Computed values

Experiment gives Fe2Si (phase not stated) a formation enthalpy of -77.9 kJ/mol. According to r2SCAN meta-GGA, Fe2Si in P-3m1 has a formation energy from the elements of -0.2 eV atom⁻¹.

At the r2SCAN meta-GGA level, CuCd2InSe4 in I-42m, #121 shows a theoretical density of 5.60 g/cm3, an energy relative to competing phases of 9 meV atom⁻¹ and a cohesive energy Ec of 2.97 eV atom⁻¹.

According to r2SCAN meta-GGA, LaAgNb2O7 in I-4m2 has a formation energy from the elements of -2.8 eV atom⁻¹.

According to r2SCAN meta-GGA, TiAl2Si in I4/mmm, #139 has an average volume per atom of 15 Å³/atom.

At the r2SCAN meta-GGA level, ScAl(BO3)2 in R-3, #148 shows an average volume per atom of 9 Å³/atom.

According to DD-r2SCANH with spin-orbit coupling, GaSiO3 in P-31m, #162 has a calculated energy band gap of 7.0 eV.

According to r2SCAN meta-GGA, BeCdSi2P4 in I-42m, #121 has a formation energy from the elements of -0.3 eV atom⁻¹.

According to HSE06 hybrid DFT, LaBi5O9 in Cm, #8 has a calculated Eg^dir of 3.06 eV.

According to r2SCAN+rVV10, K3GaF6 in Fm-3m, #225 has a theoretical density of 3.10 g/cm3, an energy relative to competing phases of 29 meV atom⁻¹ and a cohesive energy Ec of 4.16 eV atom⁻¹.

In the lab, RbF (NaCl structure, Fm-3m) shows a cohesive energy of 3.8 eV per atom. In the lab, RbF (rock salt, Fm-3m) shows a density of 3.843 g/cm³ (polycrystal). According to r2SCAN meta-GGA, rock-salt RbF in Fm-3m, #225 (non-spin-polarized) has a theoretical density of 3.87 g/cm3 and a cohesive energy Ec of 3.67 eV atom⁻¹.

According to PBEsol+DMFT at 600 K with a fixed double counting, paramagnetic, Mn2CoSn in Imm2, #44 has a band gap of the paramagnetic state from DMFT of 0.0 eV, a maximum instantaneous local moment along a single axis (DMFT) of 3.54 Bohr magnetons and a largest long-time local moment (z component, paramagnetic DMFT) of 3.36 Bohr magnetons.

At the r2SCAN meta-GGA level, a (11-20) slab of rhombohedral NaN3 shows a γ_surf of 0.2 J m⁻².

According to r2SCAN meta-GGA, wolframite InTaO4 in P2/c, #13 has a theoretical density of 8.22 g/cm3, an energy relative to competing phases of -59 meV atom⁻¹ and a cohesive energy Ec of 6.22 eV atom⁻¹.

According to r2SCAN meta-GGA, a (100) slab of Li2GeN2 in P21/c, #14 has an IP of 4.2 eV.

According to r2SCAN meta-GGA, a (01-11) slab of Ca3P2 in P-3m1, #164 has a γ_surf of 0.6 J m⁻².

At the G0W0 with the Bethe-Salpeter equation (from r2SCAN) level, Mg6GeO8 in Fm-3m, #225 shows a calculated G0W0+BSE optical gap of 7.12 eV, a lowest direct exciton energy (G0W0+BSE) of 7.12 eV and a calculated exciton binding energy Eb accounted for in the optical band gap of 0.49 eV.